wurtzite AlN (P63mc), Os on Al's site, charge +2, spin 1/2, about Cs symmetry, nucleus: Al with 4 N at 1.86 to 1.95 Å, 3.24 Å from the atom with the most spin, mean of 2 alike | HSE06 hybrid DFT | ²⁷Al nuclear quadrupole coupling constant (NQCC): 7.04 MHz | quadrupole asymmetry parameter: 0.34 | Voronoi spin population of the atom: 0.004 electrons | atomic s spin population ρs (PAW sphere): 0.001 electrons | p-projected spin magnetization within the atom's PAW sphere: 0.003 electrons | d-projected spin magnetization within the atom's PAW sphere: 0.001 electrons
gaseous AsBr2, name: arsenic dibromide | G0W0@ωB97X-D3(BJ)//ωB97X-D3(BJ) (remark: not checked against measurements) | IE of occupied level 7, numbered from the top with degenerate levels merged: 13.4 eV | IE of occupied level 8, numbered from the top with degenerate levels merged: 18.5 eV | IE of occupied level 9, numbered from the top with degenerate levels merged: 19.4 eV | IE of occupied level 10, numbered from the top with degenerate levels merged: 24.3 eV | IE of occupied level 11, numbered from the top with degenerate levels merged: 25.2 eV
reaction Ru(C2H5)Cp(CO)2* → Ru(cyclo[CCHCHCHCH])(C2H5)(CO)2* + H* on Ru(0001) precovered with 5.0 C2H5 per nm², periodic surface cell of 1.59 square nanometres | harmonic transition-state theory on r2SCAN+rVV10//rev-vdW-DF2 (remark: the same calculation in rev-vdW-DF2 missed its lab check on clean surfaces' barriers; the layer rearranges into a higher form than its reference, and a lower one may exist; the search may have missed a lower arrangement of the layer; any barrier to entering the layer is left out; may be too fast, as any rise to the separated fragments isn't counted) | decadic logarithm of the reactive sticking coefficient at 300 °C in the absence of blocking by the layer: 0.0
a bilayer of MoSiGeN4 (N-Si-N-Mo-N-Ge-N from the bottom) on WSi2N4 sliding from AbBcBbA BaAcAaB to AbBcBbA CbBaBbC stacking, sites lettered from the bottom, anions in capitals, strained to a common lattice | HSE06-D3(BJ) on r2SCAN+rVV10 geometries (remark: not checked against measurements) | change in the vacuum-to-vacuum electric potential difference, top minus bottom: -0.9 mV | switchable P_2D (half the absolute change in vertical dipole per area): 0.004 pC/m
non-crystalline In-Zn oxide of metal composition In:Zn = 1:2, Zn atom (bonded to 4 O at 1.87 to 2.09 Å), quenched, defect-free, sample ID 4 | r2SCAN with semicore states (remark: such values missed their lab check; a learned potential made the glass) | ⁶⁷Zn quadrupole coupling constant (C_Q): -21.9 MHz
amorphous Si3N4 with 4.3 NH2 and 4.3 NH per nm², band of the antisymmetric N-H stretch of NH2 bonded to Si (the higher in wavenumber of 2 such; one mode per cell) at the reacting site before the step N-H* + HfCl4 → N-HfCl3* + HCl, 1.2 nm² cell | DFT (PBEsol) (remark: not checked against measurements; one small patch, and a learned potential made the glass; rough, from few k-points) | in-plane IR intensity per cell (x + y): 74 km/mol
bare GaAs (110) substrate, C atom (bonded to 3 H and C; one of 2 alike) of intact adsorbed AlMe2(OiPr), adsorbate coverage of 0.74 per nm² | r2SCAN+rVV10 | C–H bond length: 1.09 Å | d(C–C): 1.51 Å | z − z(top heavy atom of the adsorbate-free surface): 2.9 Å
adsorbate-free W(110), N atom (bonded to 2 C and Zr, and to W of the surface; one of 2 alike) of intact adsorbed ZrCp(NMe2)3, adsorbate coverage of 0.88 per nm² | r2SCAN ΔSCF on r2SCAN+rVV10 geometries (remark: its lab check passed, but had no case like this; partly dissociated, with a bond stretched by over 18%) | binding energy of the N 1s photoemission line (zero at the Fermi level, calibrated using one measured line): 398.68 eV